Simulation summary

- 24R-SiC (R3m), -1.5% biaxial strain in the (0001) plane, other dimensions held: Vashishta (force field) energy relative to the unstrained structure 8.307 meV per atom, mean in-plane stress σ∥ (positive = tensile) -8.960 GPa
- GaAlAsSb (R3m): HSE06@PBE computed band gap 1.03 eV